DFT results

Ti vacancy in a stack of monoclinic HfO2(010) between TiN(001) electrodes with 3.7 more O per nm², electrode termination layer at interface 1, bonded to 5 N and 1 O atoms, sheet density 9.4×10¹³/cm² by LAK (remark: one site in one model; not checked against measurements) -> formation energy at the electrode's Fermi level (against hcp Ti) 3.68 eV